Computed values

Within MACE-MPA-0 (machine-learned potential), orthorhombic RhCo$_{3}$ (Cmmm) ((010) biaxial strain, ε = +0.8%) is found to have an E(ε) − E(0) of 1.335 meV per atom and a mean biaxial stress (tension positive) of 2.176 GPa. hexagonal-diamond Ge (P63/mmc) (+1.2% biaxial strain in the (10-10) plane) was studied in GFN1-xTB (tight binding), where its E(ε) − E(0) equals 2.661 meV per atom and its mean biaxial stress (tension positive) equals 1.489 GPa. Within MACE-MPA-0 (machine-learned potential), rhombohedral Mg$_{2}$ScAl$_{3}$O$_{8}$ (R$\bar{3}$m) is found to have a bulk elastic modulus of 172 GPa. Within LDA, Ag2VNbO6 (Fm-3m) is found to have an electron effective mass m* of 0.25 mₑ. trigonal Ag$_{5}$Pb$_{2}$O$_{6}$ (P$\bar{3}$1m) (+4.5% [0001]/[11$\bar{2}$0] shear strain) was studied in PBEsol, where its density of states N(E) averaged over approximately E$_{F}$ ± 0.4 eV equals 0.110 states/eV per atom, its E(ε) − E(0) equals 0.826 meV per atom and its shear stress equals 0.397 GPa. Within PBE, Sr2ZrRuO6 (I4/m) is found to have a density of states N(E) averaged over approximately E$_{F}$ ± 0.4 eV of 0.287 states/eV per atom, a spin polarisation of the electronic states near the Fermi level of -73.45 % and a maximum local spin moment of 1.408 μB. tetragonal YScN$_{2}$ (P4/mmm) (ε_[110] = +2%, uniaxial) was studied in SevenNet-0 (machine-learned potential), where its atomic volume equals 13.4 Å^3/atom. Within PBE, trigonal BeZnS$_{2}$ (P3m1) (+3% biaxial strain in (0001), no Poisson relaxation) is found to have an average distance from each atom to its closest neighbor of 2.209 angstrom, a shortest bond length from Zn to its first coordination sphere of 2.341 angstrom and a longest Zn–X distance (X = first-shell neighbor) of 2.366 angstrom. Within PBE, SnNbMoSe6 (P3m1) (at 2 GPa) is found to have a density of states N(E) averaged over approximately E$_{F}$ ± 0.2 eV of 0.395 states/eV per atom. Within PBE, Sc2GaAlO6 (R3) is found to have a formation energy per atom of -2.96 eV atom⁻¹. cubic SnBr$_{4}$ (P$\bar{4}$3m) was studied in GW (G₀W₀@PBE), where its calculated smallest direct gap equals 4.098 eV. tetragonal HfAu$_{2}$ (I4/mmm) was studied in PBE, where its atomic volume equals 18.8 Å^3/atom. Within PBEsol, tetragonal Cs$_{2}$CrCl$_{4}$ (I4/mmm) is found to have a net magnetization of 0.57 μ_B/atom. hexagonal PbHgSeTe (P6$_{3}$mc) was studied in PET-OMAD-S+D3(BJ) (machine-learned potential), where its lowest ω$_{opt}$(Γ) (< 0 if imaginary) equals 10.37 1/cm. Within MEAM (force field), rhombohedral Fe$_{2}$CoMn (R3m) ((0001) biaxial strain, ε = -1.5%) is found to have an E(ε) − E(0) of 5.206 meV per atom and a mean biaxial stress (tension positive) of -4.905 GPa. Hg (P6/mmm) was studied in PET-OMAD-S (machine-learned potential) (remark: doubtful: it relaxed to a cell whose proportions differ from the given one's by over 8%; without LO-TO splitting), where its highest phonon wavenumber at q = 0 (without LO–TO splitting) equals 68 1/cm. Within GFN1-xTB (tight binding), monoclinic Pb$_{4}$SnSe$_{3}$Te$_{2}$ (Cm) (remark: without LO-TO splitting) is found to have a highest phonon wavenumber at q = 0 (without LO–TO splitting) of 194 1/cm. Mg2SiO4 (Fd-3m) was studied in PBEsol+D3(BJ), where its low-frequency dielectric constant equals 7.7. As measured, Mg2SiO4 (forsterite, Pnma) has a static permittivity of 6.22 (298 K, at 1 MHz). In2Ga2P2SbAs (Pm) (Pm order with 46% unlike pairs) was studied in r2SCAN, where its relative energy vs. the Pm ordering with 62% heteroatomic pairs equals 21.52 meV per atom. Within PBEsol, orthorhombic SnSi$_{7}$ (Pmm2) (under 2 GPa pressure) is found to have an atomic volume of 21.1 Å^3/atom. tetragonal InNaS (P4/mmm) was studied in SevenNet-0 (machine-learned potential), where its bulk elastic modulus equals 17 GPa. orthorhombic BaCuO$_{2}$ (Cmmm) was studied in r²SCAN+rVV10, where its density of states N(E) averaged over approximately E$_{F}$ ± 0.2 eV equals 0.350 states/eV per atom. hexagonal Cu$_{3}$PSb (P$\bar{6}$m2) (under 10 GPa pressure) was studied in r2SCAN (remark: doubtful: the k-mesh, or the interpolation on it, may be too coarse), where its density of states N(E) averaged over approximately E$_{F}$ ± 0.2 eV equals 0.604 states/eV per atom. Within PBE, rock-salt SmO (under 3 GPa pressure) is found to have a calculated electronic band gap of 0.00 eV.